r²SCAN predicts that PaLi2Na2Se4 [C2/m, no. 12] has an electron mass (along b) of 3.1 m_e, an electron mass (at 5° from c) of 4.9 m_e and an electron mass (at 5° from the normal to the bc plane) of 20 m_e. r2SCAN+rVV10 gives C15H22N2 [P2_1, no. 4] a mean Bader charge (C) of 0.13 e, a mean Bader charge (H) of 0.02 e and a mean Bader charge (N) of -1.19 e.